When La₆Ru₂IrAu [R3] is calculated with r²SCAN, the PDOS(EF) of lanthanum 5d orbitals per eV per atom of La is 0.47, the PDOS(EF) of lanthanum 4f orbitals per eV per atom of La is 0.050, the PDOS(EF) of ruthenium 4d orbitals per eV per atom of Ru is 0.20, the PDOS(EF) of iridium 5d orbitals per eV per atom of Ir is 0.10 and the PDOS(EF) of gold 5d orbitals per eV per atom of Au is 0.029. When InVTe₃ [P2₁/m] is calculated with r2SCAN+rVV10, the nearest-neighbour bond length d(V–Te) is 2.61 Å and the nearest-neighbour bond length d(In–Te) is 2.75 Å. When PtCu₅Zn₄ [C2/m] is calculated with r²SCAN, the Re(ε) at 633 nm is -13 and the imaginary part of the dielectric function at 633 nm is 8.1. When CsLaCdS₃ [Cmcm] is calculated with r2SCAN+rVV10, the E_hull is 6 meV per atom, the cohesion energy is 4.32 eV/atom and the density is 4.36 g/cm^3. We ran r²SCAN on Ti₄VRu₃ [Pmmm] and found that its net magnetic moment μ is 0.00 μ_B/atom. We ran HSE06 on YCuMo₂O₈ [P1] and found that its calculated Eg^dir is 1.99 eV and its calculated band gap including spin-orbit coupling is 1.73 eV. When CuMnV₄O₁₂ [C2] is calculated with r2SCAN+U, the Curie point is 26 K, the TMF is 40 K, the Curie-Weiss temperature θCW is 6.6 K, the bandwidth of the spin-wave dispersion is 15 meV, the spin-wave stiffness coefficient is 35 meV Å² and the exchange stiffness is 0.23 pJ/m. We ran r²SCAN on Cr3RhAs4 [P2/m] (remark: metallic, and in good metals electrons carry most of the heat) and found that its ratio of bulk modulus to shear modulus is 1.93, its longitudinal elastic wave velocity (vl) is 5.27 km s⁻¹, its shear wave velocity is 2.92 km s⁻¹, its Debye sound velocity vD is 3.25 km s⁻¹, its Debye temperature is 379 K and its κph,min is 0.95 W/m·K. When VMo₈ [I4/mmm] is calculated with r²SCAN, the optical reflectivity R at 450 nm is 58 %, the optical reflectivity R at 550 nm is 59 %, the optical reflectivity R at 633 nm is 60 % and the optical reflectivity R at 650 nm is 61 %. We ran r²SCAN on CuInTiS₄ [Imma] and found that its single-crystal elastic constant C11 is 146 GPa, its single-crystal elastic constant C12 is 49.7 GPa, its single-crystal elastic constant C13 is 59.6 GPa, its single-crystal elastic constant C22 is 143 GPa, its single-crystal elastic constant C23 is 72.0 GPa and its single-crystal elastic constant C33 is 120 GPa. We ran r²SCAN on pyrite-type osmium ditelluride and found that its average volume of osmium atoms by Bader partitioning is 19.7 Å^3 and its average volume of tellurium atoms by Bader partitioning is 23.6 Å^3. When La2Pt9In [Cmmm] is calculated with r²SCAN, the unscreened Drude ħω_p is 3.55 eV, the minimum unscreened ħω_p over polarizations is 3.18 eV, the lowest plasmon energy is 20.82 eV, the negative of the ratio of the real to the imaginary part of the permittivity at 633 nm is 0.16, the solar-weighted absorptance of an optically thick sample is 37 % and the luminous transmittance of a 10 nm thick film is 19 %. When Ti₂CTe [R3m] is calculated with r²SCAN, the nearest-neighbour bond length d(Ti–C) is 2.17 Å and the nearest-neighbour bond length d(Ti–Te) is 2.81 Å. We ran r²SCAN on Nb₁₂AuGa₃ [Pmmm] and found that its volume per atom is 17.3 Å³/atom. We ran r²SCAN on Hf₅Rh₄Cu [P4/mmm] and found that its ε″ (interband, 0.5 eV) is 58, its ε″ (interband, 0.75 eV) is 45, its ε″ (interband, 1 eV) is 36, its ε″ (interband, 1.25 eV) is 22, its ε″ (interband, 1.5 eV) is 18 and its ε″ (interband, 2 eV) is 9.2. We ran r2SCAN+rVV10 on C₆H₂KN₃O₇ [P2₁/m] and found that its average Bader charge of K is 0.90 e, its average Bader charge of C is 0.33 e, its average Bader charge of O is -0.60 e, its average Bader charge of N is 0.33 e and its average Bader charge of H is 0.17 e.